crystal	symmetry	system	method	nearest-neighbor distance of Co at the dislocation core [angstrom]	Löwdin charge on Co at the dislocation core [e]	distance from the dislocation core center to the most stable site [angstrom]	excess Voronoi volume of its most stable site in the clean dislocation core [%]
tungsten	Im-3m, cubic	Co substituting for W at a ⟨100⟩ edge dislocation, ⟨100⟩(011) slip system, dislocation line along ⟨011⟩, one defect every 8.9 Å along the dislocation	DFT-PBEsol	2.45	0.38	1.8	-5.7